Simulation summary

| formula | space group | case | method | remark | result |
|---|---|---|---|---|---|
| Ir(C2H4)2Cp adsorbed on Ir(111) precovered with 3.7 NH per nm² | - | 1.61 nm² cell | rev-vdW-DF2 | the layer has a lower arrangement that the search missed; the search may have missed a lower arrangement of the layer | net Bader charge on the adsorbate 0.03 e; work function change on adsorption -0.20 eV; highest harmonic wavenumber of the adsorbate 3157 cm-1 |
| gas-phase reaction In(CH3)2I + HI → In(CH3)I2 + CH4 | - | - | PW6B95-D3(BJ)//ωB97X-D3(BJ) | the same calculation in ωB97M-V missed its lab check on activation energies | activation enthalpy at 298 K (from separated reactants, singlet path) 29.4 kJ/mol |
| dissociation of adsorbed SiH2Br2 into adsorbed SiHBr2 and adsorbed H on the Si-terminated (021) surface of ZrSi2 (c < a < b setting) | - | - | rev-vdW-DF2 | - | Si-H distance in the transition state (breaking bond) 1.82 Å; magnitude of the transition state's imaginary frequency (rigid slab) 222 cm-1; net Bader charge on the adsorbate in the transition state -0.56 e; zero-point correction to the forward barrier -0.09 eV |
| β-Si3N4 | P63/m | vanadium on the Si site, charge -1, spin 1, about Cs symmetry, nucleus: V with 4 N at 1.88 to 1.94 Å, part of the defect and with the most spin | PBEsol on HSE06 geometries | not checked against measurements | quadrupole coupling eQVzz/h of ⁵¹V 2.38 MHz |
| S segregated at the Σ5 (310)[001] symmetric tilt grain boundary in fcc Au | - | one solute atom per 0.54 nm² | RPBE | only its sign in r2SCAN was checked against measurements | Rice-Wang change in the work of separation per solute atom (negative if embrittling) (solute at its most stable site on either fracture surface) -1.15 eV |
| MgO | Fm-3m | F on O's site next to Sc on Mg's site, charge +1, spin 1/2, about C2v symmetry, nucleus: O with 5 Mg at 2.10 to 2.17 Å and 1 Sc at 2.12 Å, 2.12 Å from the atom with the most spin, mean of 2 alike | HSE06 | - | isotropic ¹⁷O hyperfine coupling a 1.69 MHz; axial ¹⁷O hyperfine coupling b (A∥ = a + 2b) -0.53 MHz; quadrupole coupling eQVzz/h of ¹⁷O 0.86 MHz; field-gradient asymmetry η 0.56; net spin on the atom (in its Voronoi cell) 0.002 electrons; net p spin on the atom (in its PAW sphere) -0.006 electrons |
| elementary step (CH3)3CNH2* → CH3C(CH2)(CH3)NH2* + H* on Mo(110) precovered with 2.3 cyclopentadienyl groups per nm² | - | 1.75 nm² cell | r²SCAN+rVV10//rev-vdW-DF2 | the same calculation in rev-vdW-DF2 missed its lab check on clean surfaces' barriers | activation barrier from the adsorbed reactant 0.75 eV |
| bare Ru(0001) | - | gain peak (mostly the umbrella of CH3 bonded to three Ru) in the infrared difference spectrum (after less before, reacting groups only, field normal to the surface, 20 cm-1 line width) of the step SiMe3* → SiMe2* + Me* (earlier: SiMe3(NMe2) dissociates at its bond to NMe2), 1.0 nm² cell | r²SCAN+rVV10 | such values missed their lab check in r2SCAN+rVV10; the product may have lower forms | harmonic wavenumber 1172 cm-1 |
| bare wurtzite ZnO(10-10) | - | ordered monolayer of the carboxylic acid C5H10O2 (R-COOH → RCOO* + H*, R = butyl, H* on a surface anion), 2.98 molecules per nm², 1 per cell | r²SCAN+rVV10 on rev-vdW-DF2 geometries | not checked against measurements | reaction energy per molecule (from the uncoated surface and the gas, negative if favourable) -2.83 eV |
| aqueous-phase silicon–oxygen bond scission by H3PO4 with H3O⁺ participation in silicon oxynitride modeled as the Si(NH2)2(OH)-OSiH3 cluster | - | 3 further explicit waters, etchant at 1 mol/L, its parts already together, associative path | ωB97M-V/SMD//B3LYP-D4 | this method missed its lab check | electronic energy of the reactant complex relative to the separated reactants -96.4 kJ/mol; electronic energy of the first transition state relative to the separated reactants (Si-O forms and H transfer) -82.7 kJ/mol; electronic energy of the first intermediate relative to the separated reactants (adduct) -126.9 kJ/mol; electronic energy of the second transition state relative to the separated reactants (H transfer) -96.3 kJ/mol; electronic energy of the second intermediate relative to the separated reactants (adduct) -110.5 kJ/mol; electronic energy of the third transition state relative to the separated reactants (H transfer) -95.2 kJ/mol |
| amorphous indium gallium zinc oxide with an atomic ratio of In:Ga:Zn = 3:1:1 | - | 42 In atoms, defect-free, quenched sample 7 | r²SCAN | not checked against measurements; a learned potential made the glass | standard deviation over atoms of the initial-state In 1s shift 0.30 eV; lowest initial-state In 1s binding-energy shift (relative to their mean) -0.52 eV; highest initial-state In 1s binding-energy shift (relative to their mean) 0.51 eV |
| Mn impurity at the fcc Rh Σ9 (221)[1-10] symmetric tilt GB | - | 1.15 solute atoms per nm² | RPBE | the same calculation in r2SCAN missed its lab check | segregation energy from its most stable site in bulk Rh (negative if bound) (most stable site) -0.08 eV |
| amorphous indium gallium zinc oxide with an atomic ratio of In:Ga:Zn = 1:1:2 | - | Zn atom (bonded to 4 O at 1.95 to 2.05 Å), defect-free, quenched sample 7 | LAK on r²SCAN geometries | such values missed their lab check; a learned potential made the glass | quadrupole coupling C_Q of ⁶⁷Zn 21.7 MHz |
| α-Al2O3 | - | Cl-Si pair (Cl_O–Si_Al), charge +1, spin 1/2, about C1 symmetry, nucleus: O with 3 Al at 1.80 to 1.94 Å, 2.42 Å from the atom with the most spin | r²SCAN on HSE06 geometries | this charge is never the stable one | quadrupole coupling eQVzz/h of ¹⁷O 2.22 MHz; net spin on the atom (in its Voronoi cell) 0.080 electrons |
| clean Al(111) | - | ordered monolayer of the amine C18H39N (R-NH2 → RNH2*, R = octadecyl), 4.84 molecules per nm², 1 per cell | optB88-vdW on rev-vdW-DF2 geometries | this kind of calculation missed its lab check; such changes were mostly too negative; noisy by about 0.05 eV; a thicker slab binds a little more weakly; its size may be too small, as electrons can leak through the layer | change in work function on coating -2.63 eV |
| Cr at the coincidence interface of Mo(110) with Ti-terminated TiN(111) | - | one solute atom per 0.98 nm², matched at 14:13 surface cells, rotated by 0.8°, TiN strained by 0.2% and -2.7% | RPBE | the same calculation in r2SCAN missed its lab check; an idealized interface, with no sites tried inside the TiN | Rice-Wang change in the work of separation per solute atom (negative if embrittling) (solute on the TiN fracture surface) 0.47 eV |
| cubic BN | - | Fe on the B site (Fe_B), net spin 4 μB at charge +1 and 5 μB at charge 0, in a metastable form at charge +1 | HSE06 | a lower electronic state was found | mass-weighted displacement ΔQ between the charge states (+1/0) 0.55 amu^½ Å; largest displacement of an atom between the charge states (+1/0) 0.06 Å |
| tetragonal HfSiO4 | I41/amd | P-P pair (P_Si–P_Si), in its lowest form at each charge | DD-r²SCAN | not checked against measurements | relaxation volume (charge 0) 2.4 Å³; slope of the formation energy with tensile biaxial strain in the (001) plane (charge 0) -13 meV/%; slope of the formation energy with tensile strain under uniaxial stress along [100] (charge 0, minimum over orientations) -9 meV/%; slope of the formation energy with tensile strain under uniaxial stress along [100] (charge 0, maximum over orientations) -2 meV/% |
| interstitial Co in Si-rich a-SiN:H (13 at.% H) | - | mean over cells' lowest sites | PBEsol on r²SCAN geometries | not checked against measurements; the glass is a bond-switching model; charge or spin leaves the guest in some cells; this method may prefer other sites; an electronic state is unsure; inside a band | transition level above valence band (+3/+2) -0.64 eV |
| Si out-diffusion at the Al-terminated γ-TiAl(110) surface | - | indices of the four-atom cell, 1.5 Si atoms/nm², from its most stable site 2.15 to 5 Å deep to that up to 2.15 Å deep | BEEF-vdW on rescaled rev-vdW-DF2 geometries | not checked against measurements; a whole plane shifted sideways, so it may depend on the slab's size; metastable, as a structure with a displaced host atom lies over 1 eV lower; the saddle leads to a state with a displaced host atom; not the effective barrier, as the route passes a lower minimum that would trap the atom | energy of the saddle point relative to the starting site (without zero-point energy) 0.09 eV |
| a free-standing (001) film of 6 cation layers cut from polar orthorhombic (Pca21) HfO2 | - | polar axis c, 1×2 cell, with 2 × (OH⁻ added on the positive face and H⁺ added on the negative face), doped with 1 Ba for Hf and 1 O vacancy per 52 Å² cell, dopants in the outermost cation layer at the polarization's positive face | r²SCAN+rVV10 | not checked against measurements | mean change on doping in the bond vectors of cation layer 1 (counted from the polarization's positive face) 0.93 Å; mean change on doping in the bond vectors of cation layer 2 (counted from the polarization's positive face) 0.28 Å; mean change on doping in the bond vectors of cation layer 3 (counted from the polarization's positive face) 0.07 Å; mean change on doping in the bond vectors of cation layer 4 (counted from the polarization's positive face) 0.03 Å; mean change on doping in the bond vectors of cation layer 5 (counted from the polarization's positive face) 0.01 Å; mean change on doping in the bond vectors of cation layer 6 (counted from the polarization's positive face) 0.01 Å |
| amorphous Ga-Zn oxide (Ga:Zn = 1:2) | - | Zn atom (neighbours O at 1.88 and 1.98 Å; H at 1.53 Å; nearest metal Zn at 3.15 Å; 1.53 Å from the defect) at an O vacancy with one H 2.4 Å away (charge -1; as H on metal; the missing O was bonded to 1 Ga and 3 Zn; the metals nearest to the vacant site are Zn at 1.6 Å, Ga at 1.8 Å, Zn at 2.0 Å, Zn at 2.5 Å and Zn at 3.5 Å) | HSE06 on r²SCAN geometries | such values missed their lab check; a learned potential made the glass; metals trap two of the electrons, and in HSE06 such forms are almost never as stable as charge +1 | quadrupole coupling C_Q of ⁶⁷Zn 56.6 MHz; field-gradient asymmetry η 0.70 |
| clean Pd(111) | - | surface Pd atom (bonded to 9 Pd, and to N and 3 Si of the adsorbate; 0.1 Å below the adsorbate-free surface's top heavy atom) beside reacted trisilylamine (split into H6NSi3 (on Pd) and 3 × H (on Pd)), coverage 0.95 per nm² | r²SCAN+rVV10 | other products may be lower | shortest bond length Pd-Pd 2.68 Å; longest bond length Pd-Pd 2.82 Å; bond length Pd-N (to the adsorbate) 2.30 Å; shortest bond length Pd-Si (to the adsorbate) 2.64 Å; longest bond length Pd-Si (to the adsorbate) 2.68 Å |
| zinc-blende InP | F-43m | Ge on In's site, charge +1 | HSE06 (partly with r²SCAN force constants) + T-matrix | not checked against measurements; the defect's scattering is probably a little low; a charged defect's resonance can depend on the cell's size | lowest resonant phonon-scattering frequency (sharp or broad, from the scattering phase shifts) 3.0 THz |